non-crystalline GaF3, reaction Ga(HCOO)3* → Ga vacancy + Ga(HCOO)3(g) at a top Ga atom (originally bonded to 5 F), 1.39 nm² cell by ωB97M-V//r2SCAN+rVV10 (remark: not checked against measurements; one site of one small amorphous model) -> E_des of the etch product 3.02 eV